Calculated properties

With AM05, we obtain for MoSi5C6 [P3m1, no. 156] a ΔEf of -0.06 eV per atom. With DFT (PBEsol), we obtain for Rb2ZnCl4 [I4/mmm, no. 139] a Debye temperature derived from elastic moduli of 190.0 K. Calculations on InGa3Sb2As2 [R3m, no. 160] with r2SCAN meta-GGA yield a unit-cell parameter a of 4.255 Å, a c-axis length of 41.71 Å, a theoretical density of 5.464 g cm⁻³ and an avg. NN distance rNN of 2.532 Å. With PET-OMat-S+D3(BJ) (machine-learned potential), we obtain for ZnSiN2 [R-3m] an elastic stiffness constant C44 of 34.27 GPa, a Poisson's ratio (Hill) of 0.337, a longitudinal sound velocity vl (polycrystalline) of 8.062 km s⁻¹, a vt (polycrystal) of 3.994 km s⁻¹ and a Debye temperature derived from elastic moduli of 652.6 K.